Task: estimate the harmonic transition-state theory on rev-vdW-DF2 result for decomposition of adsorbed SiBrCH3 to adsorbed CH3 and adsorbed SiBr on the W(110) surface (remark: this method missed its lab check on barriers; the path may rise further; only an estimate, as no saddle converged).
Answer: decadic logarithm of the forward rate coefficient in s⁻¹ at 200 °C 11.1, decadic logarithm of the forward rate coefficient in s⁻¹ at 300 °C 11.5, decadic logarithm of the forward rate coefficient in s⁻¹ at 400 °C 11.8 and common logarithm of the rate constant of the back reaction in s⁻¹ per site, at 300 °C and unit coverages -16.5

Task: estimate the HSE06 ΔSCF on r2SCAN+rVV10 geometries result for a surface Ta atom (bonded to 5 O, and to N of the adsorbate; 3.7 Å below the adsorbate-free surface's top heavy atom) beside intact adsorbed SiMe3(NMe2) on a-Ta2O5 with OH coverage of 4.7 nm⁻² (coverage 0.79 × 10¹⁴ cm⁻²) (remark: its lab check passed, but had no case like this; one small patch, and a learned potential made the glass; the surface is metastable, as it has a lower form; its calibration, in a metal, may not carry over; at best metastable, as a reacted form is lower; less sure for a transition metal in a compound).
Answer: binding energy Eb of the tantalum 4f7/2 level with respect to the vacuum level of the surface without adsorbates (calibrated to one measured line) 30.88 eV

Task: estimate the transition-state theory on r2SCAN+rVV10 with rev-vdW-DF2's prefactor result for a single Pt atom adsorbed on clean RuO2(110) (remark: this method missed its lab check on barriers; the slab's magnetism may be an artefact).
Answer: k_hop,2 per path, second-easiest direction (T = 25 °C) 0.00019 s⁻¹, k_hop,2 per path, second-easiest direction (T = 100 °C) 0.33 s⁻¹, k_hop,2 per path, second-easiest direction (T = 250 °C) 1600 s⁻¹ and k_hop,2 per path, second-easiest direction (T = 400 °C) 180000 s⁻¹

Task: estimate the HSE06 on r2SCAN geometries result for an O atom (bonded to 3 Ga; 3.60 Å from the defect) at an O vacancy (charge 0; the missing O was bonded to 3 Ga; nearest metals Ga at 1.3 Å, Ga at 1.4 Å, Ga at 3.0 Å, Ga at 3.2 Å and Ga at 3.5 Å) in amorphous gallium zinc oxide with an atomic Ga:Zn ratio of 5:1 (remark: such values missed their lab check; a learned potential made the glass; includes a lasting rearrangement of the glass).
Answer: NQCC C_Q for ¹⁷O 5.29 MHz

Task: estimate the rev-vdW-DF2 result for CH3CH(CH3)OH adsorbate on Ru(0001) with a preadsorbed chd density of 1.9 nm⁻² (1.59 nm² cell, chd: 1,3-cyclohexadiene).
Answer: shortest O–Ru bond length between adsorbate and surface 2.33 angstrom, maximum C-C bond length within the adsorbate 1.52 angstrom and d(C–O) in the adsorbate 1.46 angstrom

Q: What does RPBE give for Cl diffusion along the Σ3 (111)[1-10] symmetric tilt grain boundary in fcc Rh (remark: the same calculation in r2SCAN missed its lab check)?
A: The energy difference between substitutional Cl and the most stable state of Cl there is 0.00 eV, the energy of the Cl_Rh–V_Rh pair relative to the most stable Cl state there is 0.26 eV and the ΔE_int for Cl (interstitial or interstitialcy, relative to the most stable Cl state there) is 2.29 eV.

Task: estimate the r2SCAN+rVV10 result for the etch step (*N)2(*NH)SiCl + HF(g) + HF(g) → (*N)(*NH)SiClF + *NH + HF(g) (HF breaking the Si-N back bond (to *N), with a second HF as the proton's relay) on β-Si3N4(0001) with Cl and NH coverages of 6.0 and 6.0 nm⁻² (in-plane cell area of 1.50 nm²) (remark: the saddle covers only a later part of the step).
Answer: Δμ⊥ per cell (initial surface → TS, outward positive) -0.25 e Å

Q: What does r2SCAN+rVV10 give for a near-interface Si dangling bond with three O back-bonds at SiO2/Si-strained Si0.75Ge0.25(001) (3.6 Å into the amorphous SiO2 from interface 2, total charge 0, reaction: Si• + NH3 → Si-NH2 + H) (remark: one path at one site in one model; the bonds that change differ from those named; an end point may not be fully relaxed; not checked against measurements)?
A: The TS energy referenced to the separated reactants, neutral dangling bond and gas-phase NH3 is -0.34 eV.

Task: estimate the TASK result for interstitial H near the interface of Si2N2O on Si(001) (5.6 Å into the Si from interface 1, bonded to 2 Si at charge +1, bonded to 1 Si at charge -1) (remark: one site in one model; its depth differs with its charge; the same calculation in HSE06 missed its lab check).
Answer: effective correlation energy U_eff at charge state 0 -0.19 eV

Task: estimate the HSE06 on r2SCAN+rVV10 geometries result for Hf0.25Zr0.75O2 + 6.25 at.% Si (cation basis), orthorhombic Pbca, antipolar (stress-free, Zr23Hf7Si2O64 SQS supercell, one configuration) (remark: not checked against measurements).
Answer: calculated Eg (counting any defect levels) 5.2 eV

Q: What does PBEsol on r2SCAN geometries give for Cr on Re's site in Re (space group P63/mmc)?
A: The Cr magnetic moment is 0 μ_B.

Task: estimate the r2SCAN+rVV10 result for Pd_6 on OH-covered monoclinic HfO2(-111) (terminal OH: 2.3 nm⁻², bridging OH: 2.3 nm⁻²) (unreacted adsorbed state) (remark: this method missed its lab check).
Answer: energy change on going from the flat-lying to the heaped or upright form -1.29 eV